{"formula": "SrAgZn₃", "sg": "No. 63", "xc": "DFT (r2SCAN)", "unscreened plasma energy of the conduction electrons [eV]": 4.56, "unscreened plasma energy (minimum over polarisation directions) [eV]": 3.70, "lowest volume plasmon energy Ep [eV]": 10.22, "Q_LSP (−ε′/ε″) at 633 nm": 1.4, "solar absorptivity of the opaque material [%]": 24, "VLT (10 nm film) [%]": 32}